| Compound | Symmetry | Case | lab value | Functional | Remark | Calculated band gap [eV] |
|---|---|---|---|---|---|---|
| LaAuO | P4/nmm | start: r²SCAN | - | GW (G₀W₀@r²SCAN) | - | 0.6 |
| CsAgF2 | P4/nmm | - | - | r²SCAN+rVV10 | - | 2.4 |
| TlSc2F7 | C2/m | - | - | r²SCAN+rVV10 | - | 5.4 |
| K2PtAs2 | Cmcm | - | - | DFT-HSE06 | - | 0.9 |
| BaAu2Se2 | Fmmm | - | - | DFT-HSE06 | - | 1.4 |
| Li5GaO4 | Pbca | - | - | DD-r²SCANH with spin-orbit coupling | - | 7.7 |
| MnO3 | P4/mmm | - | - | r²SCAN+U | - | 0.0 |
| YTeI | Pmmn | - | - | r²SCAN+D4 | - | 1.8 |
| Li3CuS2 | Ibam | - | - | r²SCAN+rVV10 | - | 2.1 |
| CsFe(SO4)2 | P-3 | - | - | r²SCAN+U | - | 2.6 |
| Cs2HgI4 | P21/m | - | - | DFT-HSE06 | - | 3.0 |
| Cs2At5Cl | P21/m | - | - | DFT-HSE06 | - | 2.2 |
| D019 YMg3 | - | - | - | DFT-PBE | - | 0.0 |
| Ba2MnO3(OH) | P21 | - | - | r²SCAN+rVV10 | - | 0.0 |
| ordered CsSr0.5Ca0.5Br3 | C2/m | - | - | r²SCAN+rVV10 | - | 5.0 |
| Na4SiO4 | P42/nmc | - | - | DFT-r2SCAN | - | 4.1 |
| BaCaSn | Pnma | - | - | DFT-HSE06 | - | 0.6 |
| K2TiF6 | Fm-3m | - | - | PBE0 | - | 8.2 |
| La2SeS2 | Pnma | - | - | DFT-HSE06 | - | 1.5 |
| Eu2CoSi2O7 | P-421m | - | - | r²SCANh | - | 1.4 |
| Li5GeAs3 | Imm2 | - | - | DFT-r2SCAN | - | 0.1 |
| KI | Cmcm | - | KI (rocksalt, Fm-3m): band gap 6.3 eV (80 K, direct, Γ15(3/2)-Γ1 interband threshold, optical absorption) | DFT-PBE | - | 3.5 |
| Gd2Ir3BeSi4 | P-4m2 | - | - | DFT-r2SCAN | - | 0.0 |
| Dy2O3 | R-3c | - | Dy2O3 (Ia-3): band gap 5.0 eV | DFT-r2SCAN | 4f levels left out | 4.9 |
| BaBiO2I | Cmcm | - | - | DFT-HSE06 | - | 4.1 |
| CaGeN2 | R-3m | - | - | DFT-PBE | - | 1.6 |
| Na2H(OH) | Pnma | - | - | DFT-PBE | - | 3.8 |
| Pa2USn | I4/mcm | - | - | DFT-r2SCAN | - | 0.0 |
| Li2ZrN2 | P-3m1 | - | - | DFT-PBE | - | 1.7 |
| GdMg6Pt3 | P63/m | - | - | DFT-r2SCAN | - | 0.0 |
| Mg3Cl5F | P31m | - | - | DFT-HSE06 | - | 6.9 |
| Ac2SnI2 | R-3m | - | - | rev-vdW-DF2 | - | 0.3 |